Simulation summary

Within hybrid DFT (HSE06), VPO4·H2O (C2/c) is found to have a computed smallest direct gap of 3.38 eV.